1. nitrogen vacancy (V_N) close to the interface between amorphous Al2O3 and amorphous Si3N4, at a depth of 5.2 Å in amorphous Si3N4 from interface 2, 3-fold coordinated by Si: DFT-HSE06 (remark: one site in one model; a metastable level; this method missed its lab check; includes rebonding) Franck–Condon (vertical) transition level from charge 0 to -1, above Ev of a-Si3N4 3.26 eV, relaxation energy after the vertical transition from charge 0 to -1 1.11 eV, Franck–Condon (vertical) transition level from charge -1 to 0, above Ev of a-Si3N4 0.80 eV, relaxation energy after the vertical transition from charge -1 to 0 1.35 eV, ΔQ between the relaxed geometries of charge states 0 and -1 9.4 amu^½ Å
2. C interstitial near the interface of SiO2 on the (0001) and (000-1) faces of 4H-SiC, model 3, d = 4.8 Å into a-SiO2, interface 1 (4H-SiC Si face, (0001)), 1O+1Si bonded at charge +2, 1O+2Si bonded at charge -2: DFT-HSE06 (remark: one site in one model; a metastable level; includes a wider rearrangement of the stack; the defect moves or rebonds away from this site; its depth differs with its charge; this method missed its lab check) position of the +2/+1 charge transition level relative to the valence-band maximum of 4H-SiC 0.86 eV, energy of the 4H-SiC CBM above the +2/+1 transition level 2.28 eV, (+2/+1) charge transition level above the VBM of amorphous SiO2 3.51 eV, (+2/+1) charge transition level below the CBM of amorphous SiO2 3.96 eV
3. the reaction Al(CH3)2Cl* → Al(CH3)Cl* + CH3* on Al/Ru-terminated RuAl(110): RPBE//rev-vdW-DF2 (remark: it probably has a faster way to split) Ea from the adsorbed reactant 0.12 eV, ETS relative to the gas-phase reactant -0.72 eV
4. reaction SiH3CH3* → CH3* + SiH3* on Si-terminated PtSi(011) (axes b < a < c) precovered with 6.3 Cl per nm², lateral cell area: 1.58 nm²: harmonic transition-state theory on rev-vdW-DF2 (remark: this method missed its lab check on clean surfaces' barriers; only an estimate, as no saddle converged) common logarithm of the reaction probability per surface collision from the gas phase at 300 °C, layer blocking not included -21.3
5. monoclinic hafnia, complex formed by Sr on the Hf site and Sn on the Hf site, charge -1, spin 1/2, about C1 symmetry, nucleus: O with 3 Hf at 2.05 to 2.12 Å, 2.71 Å from the atom with the most spin: r2SCAN on HSE06 geometries (remark: this charge is never the stable one) ¹⁷O quadrupolar coupling constant CQ -0.53 MHz, integrated spin magnetization in the atom's Voronoi volume 0.026 electrons
6. the aqueous cleavage of the Si-N bond of Si(OH)3-N(CH3)SiH3 (a cluster model of SiCN) by H3PO4, 3 further explicit waters, etchant at 1 mol/L, associative path: ωB97M-V/SMD//B3LYP-D4 (remark: this method missed its lab check; ωB97M-V's Si-N barriers are far below those from measured etch rates) ΔG‡ at 25 °C (maximum rise in G from the reactants or any prior minimum) 31.6 kJ/mol, common logarithm of the transition-state theory (TST) rate per bond per second in 1 molar etchant at 25 °C 7.3, log_10 of the second-order transition-state theory rate constant per bond in M⁻¹ s⁻¹ (25 °C, dilute limit) 7.3
7. diamond cubic Si (Fd-3m), Zn on Si's site next to interstitial H, in its lowest form at each charge: DFT-r2SCAN lowest principal elastic dipole moment at charge 0 (positive sign: defect expands the lattice) 0.2 eV, P2 (q = 0), elastic dipole tensor eigenvalue with P1 ≤ P2 ≤ P3 (positive for expansion) 8.3 eV, largest eigenvalue of the defect force-dipole tensor at charge 0 (positive when the defect expands the lattice) 9.3 eV
8. Ru2Al3 intermetallic (I4/mmm, no. 139), free-standing wire, 0.44 nm across and running along [110],, 5 atoms per unit cell, composition Al3Ru2, T = 300 K, transport along the wire axis: PBEsol on rescaled r2SCAN geometries (remark: not checked against measurements; functionals differ widely on its moments; its moments gain little, and may vanish with more k-points) ballistic conductance at E − EF = -0.2 eV 2.57 G₀, ballistic conductance at E − EF = -0.1 eV 1.37 G₀, ballistic conductance at E − EF = +0.1 eV 1.69 G₀, ballistic conductance at E − EF = +0.2 eV 1.05 G₀
9. second transition state in the aqueous cleavage of the Sc-O bond of Sc(OH)2(H2O)-OSi(OH)3 (a cluster model of a silicate of Sc) by H2O2 (keeping its O-O bond), 3 further explicit waters, etchant at 1 mol/L, a path on which the metal first binds the new group; at this point: 2 H transfers: B3LYP-D4/C-PCM Sc(central)–O(leaving) bond length 2.051 Å, magnitude of the imaginary vibrational frequency 1209 cm-1
10. amorphous InGaZnO_x (In/Ga/Zn molar ratio 1/1/2), O atom (bonded to 1 In and 2 Zn; 2.63 Å from the defect) at an O vacancy (charge +2; the missing O was bonded to 1 Ga and 3 Zn; nearest metals Zn at 2.1 Å, Zn at 2.3 Å, Ga at 2.9 Å, Zn at 2.9 Å and Zn at 3.4 Å): LAK on r2SCAN geometries (remark: such values missed their lab check; a learned potential made the glass) NQCC C_Q for ¹⁷O 3.26 MHz
11. amorphous InGaZnO_x (In/Ga/Zn molar ratio 1/3/2), O atom (bonded to 1 In, 1 Ga and 2 Zn; 3.63 Å from the defect) at an O vacancy holding one H (charge +1; as H on metal; the missing O was bonded to 2 Ga and 2 Zn; nearest metals Zn at 1.7 Å, Ga at 1.9 Å, Ga at 2.3 Å, Zn at 2.4 Å and Ga at 3.4 Å): DFT-r2SCAN (remark: such values missed their lab check; a learned potential made the glass) NQCC C_Q for ¹⁷O 3.63 MHz, electric field gradient asymmetry parameter 0.55
12. amorphous InGaZnO_x (In/Ga/Zn molar ratio 1/4/1), O atom (bonded to 1 In, 1 Ga and 1 Zn; 3.39 Å from the defect) at interstitial H (charge -1; as a hydroxyl; nearest metals Ga at 2.4 Å, Ga at 2.4 Å, Ga at 2.5 Å, In at 2.6 Å and Ga at 2.8 Å): DFT-r2SCAN (remark: such values missed their lab check; a learned potential made the glass; metals trap two of the electrons, and in HSE06 such forms are almost never as stable as charge +1; includes a lasting rearrangement of the glass) NQCC C_Q for ¹⁷O -4.68 MHz, electric field gradient asymmetry parameter 0.60
13. amorphous InGaZnO_x (In/Ga/Zn molar ratio 3/2/1), O atom (bonded to 2 In, 1 Ga and 1 Zn; 3.27 Å from the defect) at an O vacancy holding two H (charge +2; as one H on metal and a hydroxyl; the missing O was bonded to 2 In and 2 Ga; nearest metals Ga at 1.7 Å, In at 2.3 Å, In at 2.4 Å, Ga at 2.6 Å and In at 3.5 Å): HSE06 on r2SCAN geometries (remark: such values missed their lab check; a learned potential made the glass; the sign means little, as η is near 1) NQCC C_Q for ¹⁷O 2.21 MHz
14. bare Mo(110) surface, O atom (bonded to C and Si) of intact adsorbed (3-aminopropyl)triethoxysilane, areal coverage of 0.65 per square nanometer: RPBE ΔSCF on r2SCAN+rVV10 geometries (remark: its lab check passed, but had no case like this; the hole is probably overscreened in this small cell; a charge-transfer final state, so the main line may lie higher) O 1s BE (vs. EF, one-point calibration to experiment) 532.92 eV
15. S_Se substitution with a neighbouring V_Se on the far side of free-standing 1L 2H-WSe2: dielectric-dependent range-separated hybrid r2SCAN (remark: such values missed their lab check) (0/1−) level relative to the valence band maximum 1.97 eV, (0/1−) level's depth below the conduction band minimum 0.61 eV, (0/-1) transition level referenced to vacuum -3.80 eV
16. 4H-SiC (P63mc), C on Si's site next to Mg on Si's site, 4H polytype, charge -2, C1 symmetry, local vibrational mode: the highest of 4, mostly of atoms other than the defect's C, in a phonon gap: PBEsol at r2SCAN's lattice (remark: its lab check passed, but had no case like this) wave number within the harmonic approximation 713 cm-1
17. monolayer MoSe2 on a polar monolayer of α-In2Se3-type In2S3, 2×2 on √3×√3 cells, rotated by 30°, the polar layer strained to fit, the polar layer's dipole towards MoSe2, which lies on its fourfold side: rev-vdW-DF2 (remark: not checked against measurements) step in the planar-averaged electrostatic potential, upper vacuum minus lower 1.468 V
18. iridium (Fm-3m, no. 225), (111) cleavage through a layer of substitutional Ti on Ir sites, titanium sheet concentration 3.91/nm², equivalent to 1 in every 4 primitive planar cells, neutral supercell, split at an interlayer distance of 2.22 Å: PBEsol on rescaled r2SCAN geometries (remark: the same calculation in r2SCAN missed its lab check) segregation energy per Ti atom from the bulk to the relaxed fracture surface (negative for an embrittler) 0.39 eV, relative change in relaxed work of separation with respect to the pure crystal 4.6 %
19. bare TiN(100) surface, O atom (bonded to C, and to Ti of the surface) of intact adsorbed HCHO, areal coverage of 0.86 per square nanometer: r2SCAN ΔSCF on r2SCAN+rVV10 geometries (remark: not checked against measurements) O 1s binding energy shift relative to O bonded to C in gas-phase HCHO (work function of the adsorbate-free surface added) -6.19 eV, O 1s BE shift, initial-state part (adsorbate-free surface WF added, reference: O bonded to C in gas-phase HCHO) -1.83 eV, O 1s BE shift due to final-state effects, referenced to O bound to C in HCHO vapor (WF of the adsorbate-free surface added to the BE) -4.36 eV
20. product complex of the gas-phase protolysis Rh(C2H4)2(acac) + HI → Rh(C2H4)2I + Hacac, singlet; Hacac: acetylacetone (enol), acac: acetylacetonate: PW6B95-D3(BJ)//ωB97X-D3(BJ) (remark: not checked against measurements) enthalpy at 298 K with respect to the infinitely separated reactants -65.7 kJ/mol
21. amorphous phase of Ta2O5, one Kr atom, guest stationary in the most stable position of one cell, its centre 2.34 Å from the nearest atom of the empty glass, nearest guest–host pair Kr–O at 2.70 Å: r2SCAN+rVV10 (remark: a learned potential made the glass) highest harmonic frequency of the guest (host atoms fixed) 150 cm-1, 2nd largest harmonic wavenumber of the guest species with the host immobilized 140 cm-1, rigid-host harmonic frequency ω of guest mode 3 (in descending order of frequency) 90 cm-1
22. O-site vacancy in amorphous quaternary In–Si–Zn–O, In:Si:Zn = 3:1:2, averaged over sites: DD-PBE0 (remark: a learned potential made the glass; not checked against measurements) minimum one-hop energy barrier for vacancy migration, charge +2 0.76 eV
23. MoP (P-6m2), Fe on P's site: RPBE on r2SCAN geometries (remark: not checked against measurements) solution energy of Fe relative to bulk Fe and bulk P 2.92 eV
24. clean nickel (111) surface, ordered monolayer of the amine C6H7N (R-NH2 → RNH2*, R = phenyl), molecular coverage 3.85 nm⁻², 2 per periodic cell: rev-vdW-DF2 mean number of surface anchoring bonds 1 per molecule, average N–Ni bond length (molecule–surface) 2.06 Å
25. rock-salt Al0.67Sc0.33N co-doped with 8.33 at.% Zn and 8.33 at.% Si (cation basis), zero pressure, one Al24Sc16Si4Zn4N48 SQS: DFT-r2SCAN (remark: the same calculation in HSE06 missed its lab check) computed bandgap energy (counting any defect levels) 1.12 eV
26. W at the Σ13 (431)[-111] symmetric tilt grain boundary in fcc Cu, 1.02 solute atoms per nm²: DFT-PBEsol (remark: the same calculation in r2SCAN missed its lab check) strongest-binding-site segregation energy, relative to the most stable site in bulk Cu (negative if bound) -0.50 eV
27. isolated slab of 6 cation layers cut parallel to the (100) plane of β-Ga2O3 (space group C2/m), indexed on a 12.2 × 3.0 × 5.8 Å cell, 2×1 cell, bare, doped with 2 N for O and 1 O vacancy per 35 Å² cell, dopants in the outermost cation layer: one-shot HSE06 on r2SCAN+rVV10 orbitals and geometries (remark: the same calculation in r2SCAN+rVV10 missed its lab check) energy change on dopant segregation from the middle of the slab (negative if energetically preferred) 0.045 eV per N
28. amorphous phase of GeSe, reaction Ge-Ge + CH3OH → Ge-OCH3 + H-Ge of one molecule with one Ge-Ge bond, at one 2.52 Å bond picked for a low transition state and for a low product, with the attacked Ge bonded to 3 Se and 1 Ge, and the leaving Ge to 2 Se and 2 Ge at angles of 96°, 102° and 140° to the bond, before the molecule comes: r2SCAN+rVV10 (remark: a learned potential made the glass) Bader atomic charge Q of the attacked germanium centre 0.78 e, AIM charge on the departing germanium atom 0.51 e
29. a single Sn adatom on Pt(111): RPBE (remark: the same calculation in r2SCAN+rVV10 missed its lab check on metal adatoms) adatom adsorption energy, E_ads = E(slab+atom) − E(slab) − E(atom) -4.514 eV
30. Co(Me-amd)(a) → Co(a) + Me-amd(a) on Co(0001), Me-amd: N,N'-dimethylacetamidinate: r2SCAN+rVV10//rev-vdW-DF2 (remark: the same calculation in rev-vdW-DF2 missed its lab check; the saddle has no imaginary mode on a rigid slab) Ea from the adsorbed reactant 0.31 eV
31. near-interface Ge dangling bond with two Si and one Ge back-bonds at SiO2 on strain-relaxed Si0.5Ge0.5(001), 0.5 Å into the Si0.5Ge0.5 from interface 2, total charge 0, reaction: Ge-H → bare Ge + H in a nearby bond: RPBE (remark: one path at one site in one model; the products have a lower arrangement; the same calculation in HSE06 missed its lab check) reaction energy (negative = exothermic) 1.71 eV
32. bare (0001) face of beta-Si3N4, surface Si atom (bonded to H and 3 N; 0.2 Å below the adsorbate-free surface's top heavy atom; Si-N 1.74 to 1.77 Å; one of 2 alike) beside reacted trisilylamine (split into H6NSi3 (on N and Si) and 3 × H (on Si)), areal coverage of 0.67 per square nanometer: r2SCAN on r2SCAN+rVV10 geometries (remark: the surface is metastable, as it has a lower form; other products may be lower) Si Bader charge (ground state) 2.96 e, Bader charge of Si with the core hole (hole charge included) 2.69 e, difference between the highest and lowest initial-state Si 2p3/2 shifts of like atoms 0.49 eV